Computed values

LDA gives hexagonal ordered Ti2In0.5Al0.5C (space group P-6m2) (-1.5% biaxial strain in the (0001) plane) a density of states within about 0.4 eV of the Fermi energy of 0.404 states/eV per atom.
rev-vdW-DF2 gives orthorhombic PbAu2P2 (space group Cmcm) a density of states within about 0.4 eV of the Fermi energy of 0.314 states/eV per atom.
PBEsol gives a Zn(Cd) center in rhombohedral SnCdAs2 (space group R-3m) (1 out of 7) a density of states within about 0.4 eV of the Fermi energy of 0.503 states/eV per atom.
PBE predicts that Al substituting for Si (site 5 of 5) in Ti4GeSi7 (space group C2) (14.3% Al) has a density of states within about 0.4 eV of the Fermi energy of 0.448 states/eV per atom.